Q: What does GLLB-SC give for tetragonal Mg3BN3 in P4/mmm?
A: The electron effective mass is 0.35 m_e.

Q: What does HLE17 give for monoclinic MoW3S7O in Pm?
A: The electron effective mass is 0.77 m_e.

Q: What does LDA+U give for monoclinic Na2Ge2O5 in C2/m?
A: The electron effective mass is 0.32 m_e.

Task: estimate the SOGGA result for KRbTlI3 in C2/c (remark: doubtful).
Answer: electron effective mass 0.40 m_e